[PET-OMAD-S (machine-learned potential)] Sr-Mg-Au-Al compound Sr2MgAu3Al4 (space group C222, no. 21), Tl substitutional on Al (site 1 of 3), sublattice concentration 1/12: energy of substitution = 1.0 eV
[r2SCAN+rVV10] ScBr3 (scandium bromide), Te substitutional on Br in a sheet, sublattice concentration 1/24 (remark: doubtful: it includes the strain energy of another functional's geometry): energy of substitution = 2.8 eV
[HISS] Mg-Hf-Cu-Zn compound MgHfCuZn (space group F-43m, no. 216), (110) slab, slab thickness = 9.0 Å (remark: doubtful: it includes the strain energy of another functional's geometry): surface energy γ = 1.6 J/m²
[r2SCAN+D3(BJ)-ATM] Ga3 N2 P1 (space group Cm, no. 8), Si substitutional on N (site 3 of 4), sublattice concentration 1/12: total magnetization of the cell = 0.926 μ_B, maximum local spin moment = 0.195 μ_B
[vdW-DF2] ordered In0.25Al0.75P0.75Sb0.25 (space group R3m, no. 160), neutral vacant Al site (next to 1 P and 3 Sb), supercell of 32 atoms: computed largest eigenvalue gap in the neighborhood of the Fermi level = 0.291 eV, computed energy of the lowest unoccupied state relative to the highest occupied state = 0.000 eV
[r2SCAN+D3(BJ)] Pt5S5Se3Te2 (space group P3m1), Bi substituting for Se (site 1 of 3), 1 in 9: length of lattice vector a = 3.726 Å, c-axis length = 25.22 Å, average nearest-neighbor distance at the 3-coordinate dopant site = 2.715 Å, per-atom volume change ΔV/V0 = -0.166 %
[SG4] Ti-Al compound TiAl2 (space group Pmmn, no. 59), (010) slab, slab thickness = 3.7 Å: WF = 3.8 eV
[DFT (PBEsol)] ordered Mg0.5Zn0.5Ga2O4 (space group C2/m, no. 12), Si substitutional on Ga (4-fold site), sublattice concentration 1/8: energy of substitution = -0.4 eV
[DFT (r2SCAN)] ReO3-type CaZrF6 (110) surface, slab thickness = 12.0 Å: computed bandgap energy = 6.4 eV
[DFT (r2SCAN)] Ba3Sc2ZrO9 (space group P-3m1), Lu substituting for Sc, 1 in 4: energy of substitution = 0.2 eV
[HSEsol] CaAuBiSe3 (calcium gold bismuth selenide) (space group P21/m, no. 11), (010) slab, slab thickness = 6.0 Å: computed smallest valence-to-conduction band gap at the same k-point = 2.656 eV
[DFT (r2SCAN)] Rh-Co compound Rh3Co7 (space group P-6m2, no. 187), Zn substitutional on Co (site 3 of 4), 4.76% Zn substitution: density of states within about 0.4 eV of the Fermi energy = 0.817 states/eV per atom, near-EF spin polarization = -53.30 %, total magnetization of the cell = 41.71 μ_B, maximum local spin moment = 1.954 μ_B
[hybrid DFT (HSE06)] Mg-Zn-Al compound Mg3Zn8Al (space group R3m, no. 160) (remark: doubtful): density of states within about 0.4 eV of the Fermi energy = 0.222 states/eV per atom
[optB88-vdW] ordered W0.5Mo0.5S0.5Se1.5, neutral vacant Se site (site 1 of 3) in a sheet, vs. pure elements, 36 atoms/cell (remark: doubtful: it includes the strain energy of another functional's geometry): E_f = 2.1 eV
[DFT (PBEsol)] Hf-Ag-Au compound Hf2Ag7Au (space group Amm2, no. 38) (remark: doubtful: it relaxed to a cell whose proportions differ from the given one's by over 8%): volume per atom = 18 A^3/atom
[HISS] BeCdSe2 (beryllium cadmium selenide) (space group Pmn21, no. 31), (100) slab, slab thickness = 7.8 Å: computed smallest valence-to-conduction band gap at the same k-point = 3.527 eV
[DFT (PBEsol)] Fe-Pd-Ni compound Fe4Pd4Ni5 (space group I4/m, no. 87), (100) slab, slab thickness = 9.4 Å: mean nearest-neighbor separation = 2.437 Å, separation of the film's two opposite outermost atomic planes = 8.419 Å, shortest interatomic distance = 2.330 Å
[optB88-vdW] NbCrN (space group P4/nmm), (110) surface, 8.5 Å film: density of states within about 0.2 eV of the Fermi energy = 0.455 states/eV per atom
[DFT (r2SCAN)] C5 Ge1 Si6 (space group Pm, no. 6), neutral vacant C site (site 4 of 5), vs. pure elements, 24 atoms/cell: E_f = 3.3 eV
[DFT (r2SCAN)] C3 N4 Nb6 Ta1 (space group Cm, no. 8), neutral Ta-on-Nb antisite defect (site 6 of 6), supercell of 42 atoms: average outward displacement of the defect's nearest neighbors = -0.013 Å, max. displacement of host atoms = 0.017 Å
[MS2] ordered K0.5Na0.5HgBr3 (space group R-3, no. 148), neutral vacant Hg site, vs. pure elements, 40 atoms/cell (remark: doubtful: it includes the strain energy of another functional's geometry): E_f = 2.8 eV
[DFT (r2SCAN)] Ti-Ir compound Ti3Ir (space group Fm-3m, no. 225), neutral vacant Ir site, supercell of 32 atoms: average outward displacement of the defect's nearest neighbors = -0.155 Å, max. displacement of host atoms = 0.288 Å
[DFT (LDA)] ordered Cd0.4Zn0.6O (space group Imm2, no. 44), La substitutional on Cd, sublattice concentration 1/6 (remark: doubtful: it includes the strain energy of another functional's geometry): energy of substitution = -4.7 eV
[DFT (PBEsol)] Ca-La-Rh-Sn compound CaLa3Rh4Sn8 (space group Cm, no. 8): volume per atom = 23 A^3/atom